First-principles data

Formula; Symmetry; System; Theory; Remark; Result
reaction Rh(acac)3(g) + 15/2 H2(g) → Rh(s) + 6 CO(g) + 9 CH4(g); -; acac: acetylacetonate; r²SCAN+rVV10//rev-vdW-DF2; this method missed its lab check, putting depositions too far uphill; "reaction energy from total electronic energies -0.22 eV; ΔG at 200 °C with each gas at 1 bar -5.35 eV; ΔG at 300 °C with each gas at 1 bar -6.48 eV; ΔG at 400 °C with each gas at 1 bar -7.57 eV"
a shorted capacitor of tetragonal (P4mm) BaTiO3 (001) between TiC(001) electrodes; -; 17 cation planes thick, ending in TiO2, rock-salt TiC strained to fit the film, abrupt single-domain model; r²SCAN+rVV10; not checked against measurements; "second in-plane principal strain ε_2 of the electrode lattice-matched to the film (tension positive) -8.2 %; principal strain ε_max of the electrode constrained to the film lattice (negative if compressive) -8.2 %"
one Pd atom on free-standing monolayer h-BN with a four-atom hole (one N and its three neighbours) whose 6 rim atoms are replaced by O; -; -; RPBE on r²SCAN+rVV10 geometries; "the same calculation in r2SCAN+rVV10 missed its lab check; a site away from the opening is lower"; "E_sheet + E_free atom − E_sheet+atom at the most stable site -0.28 eV; energy relative to an adatom on the pristine sheet at its deepest site 0.75 eV"
ionizing collision of an electron with a free WOF molecule producing WO + F⁺ + 2e; -; -; ωB97M-V//ωB97X-D3(BJ); "not checked against measurements; a ground state's spin is unsure"; 0 K thermochemical limit for the reaction 23.20 eV
the reaction CCCHCO* → CHCC* + CO* on Co(0001); -; -; harmonic transition-state theory on RPBE//rev-vdW-DF2; -; "200 °C forward rate constant, log10(k/s⁻¹) 10.5; 300 °C forward rate constant, log10(k/s⁻¹) 11.0; 400 °C forward rate constant, log10(k/s⁻¹) 11.5; log10 of the backward rate constant in site⁻¹ s⁻¹ at 300 °C and unit coverages 5.9"
WAl5; P6_322, #182; 0.2 at.% Al-rich; RPBE + dilute-defect thermodynamics; "the same calculation in r2SCAN missed its lab check on diffusion in compounds; a lower path may exist; may depend on the cell's size"; effective diffusion activation energy, interstitial W, c direction, 300 °C, including formation and migration contributions 7.87 eV
low-density a-InGaZnO4 model with ρ = 4.75 g·cm⁻³; -; O atom (bonded to 2 In and 1 Ga at 1.85 to 2.14 Å), undefected host, quenched structure no. 1; r2SCAN; "such values missed their lab check; a learned potential made the glass"; "electric quadrupole coupling constant C_Q of the O-17 nucleus -4.58 MHz; quadrupolar asymmetry parameter η_Q 0.65"
HfN; Fm-3m; randomly placed B atoms on N sites, 2.9 per 100 lattice sites, or 6% of the N sites; PBEsol; -; "minimum B–B nearest-neighbor distance 3.20 angstrom; closest B···N contact 3.18 angstrom; closest B···Hf contact 2.25 angstrom; minimum N–N nearest-neighbor distance 3.11 angstrom; closest N···Hf contact 2.23 angstrom; minimum Hf–Hf nearest-neighbor distance 3.14 angstrom"
Mo substituting for one Al atom at a depth of 4.0 Å in Al-terminated Al3Ti(110); -; -; r²SCAN+rVV10 on rescaled rev-vdW-DF2 geometries; the same calculation in rev-vdW-DF2 missed its lab check on pure metals; substitution energy E_sub (Mo on the Al site, elemental solid reference states) 0.84 eV
gaseous SrMe; -; name: methylstrontium; ωB97M-V without VV10//ωB97X-D3(BJ); -; permanent electric dipole moment 2.88 D
oxygen vacancy in amorphous In–Ga–Zn–O (In:Ga:Zn = 2:1:3); -; sample #3, 162 atoms; HISS; "a learned potential made the glass; not checked against measurements; corrected for the glass's own relaxation"; (+2/0) charge transition level below the conduction band minimum, between the most stable site of each charge state -0.44 eV
transition state in the aqueous cleavage of the Si-C bond of Si(OH)3-CH2CH2SiH3 (a cluster model of SiC or SiCO) by water; -; "3 further explicit waters, in pure water, direct path with no adduct; at this point: Si-O forms, Si-C breaks and 4 H transfers"; ωB97M-V/SMD//B3LYP-D4; -; "Si–C(leaving group) Wiberg bond index 0.38; IAO partial charge of the central Si 1.82 e; charge of the departing C atom in the intrinsic atomic orbital basis -0.72 e; bond order (Wiberg) of the nascent Si–O bond 0.57"
NiSi; Pnma; Ni-Si divacancy; RPBE; the same calculation in r2SCAN missed its lab check on diffusion in compounds; "migration energy along a 0.88 eV; diffusion activation energy Q along the a axis, defect formation plus migration, stoichiometric composition at 300 °C 3.06 eV; migration barrier along b 0.77 eV; activation energy Q for diffusion ∥ b, defect formation energy plus migration barrier, stoichiometric compound at 300 °C 2.95 eV"
Ta impurity at the hcp Ru (11-24)[1-100] symmetric tilt GB; -; on Ru sites, solute coverage 3.1 atoms/nm²; r²SCAN + Landauer transport; "this method missed its lab check on pure metals' clean boundaries; may not be converged"; "increase in resistance-area product over the clean boundary -0.014 fΩ m²; specific resistance 0.729 fΩ m²; average reflection probability R 56.2 %; Landauer G/A 0.7714 ×10¹⁵ S/m²"
amorphous In-Zn-O with In:Zn = 1:2; -; "metal with a share of the trapped electrons at interstitial H (charge -1; with two electrons trapped on metals)"; LAK ΔSCF on r²SCAN geometries; "not checked against measurements; a learned potential made the glass; most sites may ionize in a larger cell; some sites include a lasting rearrangement of the glass; most sites are probably less stable than at charge +1"; 1σ spread of the In 3d core-level binding-energy shift over 9 sites where that atom is In 0.28 eV
PtScP; Pnma, #62; at the r2SCAN equilibrium geometry, lattice constants ordered b < a < c; HSE06; its Fermi surface is small, so slight doping could change this greatly; ballistic-limit conductance per cross-sectional area, current crossing the (111) plane 0.0527 ×10¹⁵ S/m²
gaseous Hf(NHMe)4⁺; -; doublet, cation of: tetrakis(methylamido)hafnium; ωB97X-D3(BJ); -; "Hirshfeld charge q(Hf) 0.78 e; least positive Hirshfeld charge on one methylamido ligand -0.05 e; most positive Hirshfeld charge on one methylamido ligand 0.37 e; Hirshfeld atomic spin population of hafnium -0.01; lowest Hirshfeld spin population on one methylamido ligand 0.01; highest Hirshfeld spin population on one methylamido ligand 0.91"
BH3 on clean TiN(100); -; intact molecule, surface coverage 0.86 nm^-2; r²SCAN+rVV10; -; "distortion energy of the surface on adsorption 0.19 eV; adsorbate preparation energy 1.41 eV; interaction energy of the deformed adsorbate and surface -4.13 eV; nonlocal correlation contribution to the adsorption energy (dispersion) -0.18 eV; change in vibrational zero-point energy (ZPE) due to adsorption 0.14 eV; highest-frequency harmonic mode of the adsorbate 2380 cm-1"
N dangling bond bonded to two Si, close to the interface of Si3N4 on (001) Si; -; 3.4 Å from interface 1 on the amorphous Si3N4 side; HSE06; "one site in one model; shallow levels aren't counted"; stable charge q for E_V ≤ E_F ≤ E_C of Si -1 e
amorphous Si3N4 with 4.3 NH2 and 4.3 NH per nm²; -; "surface Si atom (bonded to 3 N, and to F of the adsorbate; 2.3 Å below the adsorbate-free surface's top heavy atom) beside reacted SiF4 (split into F3Si (on N) and F (on Si)), coverage 0.86 per nm²"; r²SCAN+rVV10; "one small patch, and a learned potential made the glass; the surface is metastable, as it has a lower form; other products may be lower"; "Si-N bond length (min) 1.69 angstrom; maximum Si–N bond length 1.71 angstrom; bond length between surface Si and adsorbate F 1.62 angstrom"
Al adatom on Al-terminated fluorite AuAl2(111); -; unreconstructed, termination with the lowest surface energy; RPBE; "not checked against measurements; this ideal face wouldn't be stable in equilibrium"; E_form^eff (T = 300 °C, vs. bulk crystal at exact stoichiometry) 0.11 eV
CpH adsorbed on Si-terminated CoSi2(111); -; -; rev-vdW-DF2; this method missed its lab check; "E_ads (negative if bound) -1.07 eV; formation energy relative to CH4(g) and H2(g) 4.93 eV"
product-side complex along the gas-phase abstraction path from RhCl3 + SiH3 to RhCl2 + SiH3Cl; -; doublet state; ωB97X-D3(BJ); -; "Rh-Cl internuclear distance for the bond broken in going from reactants to products 2.48 angstrom; Mayer bond order (MBO) of the Rh–Cl bond cleaved during the reaction 0.38; silicon–chlorine distance for the bond that the reaction forms 2.09 angstrom; Mayer bond index of the Si-Cl bond that the reaction creates 0.98"
Ni2CaSi; P6_3/mmc, #194; r²SCAN geometry; HSE06 + Boltzmann transport with a constant mean free path; not checked against measurements; "three-axis-averaged transverse orbital Δρ/ρ(0) at Bℓ = 100 T nm (ℓ the mean free path) 1.7 %; three-axis-averaged transverse orbital Δρ/ρ(0) at Bℓ = 1000 T nm (ℓ the mean free path) 22 %; three-axis-averaged longitudinal orbital magnetoresistance at Bλ = 100 T·nm 0.92 %; three-axis-averaged longitudinal orbital magnetoresistance at Bλ = 1000 T·nm 9.7 %"